Simulation summary

Task: estimate the PBEsol ΔSCF on r2SCAN+rVV10 geometries result for a surface O atom (bonded to Zn and Ga, and to C of the adsorbate; 0.5 Å below the adsorbate-free surface's top heavy atom) beside intact adsorbed C2H4 on amorphous InGaZnO4 surface with OH at an areal density of 6.9 nm⁻² (surface coverage 0.86 nm⁻²) (remark: its lab check passed, but had no case like this; one small patch, and a learned potential made the glass; the surface is metastable, as it has a lower form; a bond of the surface opens).
Answer: EB(O 1s) (adsorbate-free surface E_vac = 0, calibrated to one experimental line) 536.40 eV and ΔBE(O 1s) vs. the substrate peak 1.76 eV

Q: What does rev-vdW-DF2 give for the band of the Mo-C stretch of C bonded to Mo and O (mixed with the skeletal bend at C bonded to Mo and O; the higher in wavenumber of 2 such; one mode per cell) at the reacting site after the step Mo(CO)6 → Mo(CO)5* + CO on hydroxylated (101) face of α-cristobalite SiO2 with 4.9 OH nm⁻² present as single silanols (simulation cell of 1.6 nm²) (remark: such values missed their lab check in r2SCAN+rVV10; the product may have lower forms)?
A: The wave number (harmonic) is 476 cm-1.